First-principles data

Within GGA-PBE, Zn$_{3}$CdS$_{4}$ (Cm, monoclinic) (at 12 GPa) is found to have a volume per atom of 18.8 A^3/atom. Within GGA-PBE, L12 AuPd$_{3}$ is found to have a lowest optical-branch frequency at the BZ center (negative for an imaginary mode) of 117.2 cm^-1. Within GGA-PBEsol, Sn2HfZrO6 (P4/mmm) is found to have a lowest optical-branch frequency at the BZ center (negative for an imaginary mode) of -182.8 cm^-1, a relative permittivity ε$_{r}$ (electronic contribution, averaged over directions) of 7.759 and a n$_{∞}$ (orientational average) of 2.785. CrNbCN (P3m1, trigonal) was studied in GGA-PBE, where its volume per atom equals 9.7 A^3/atom.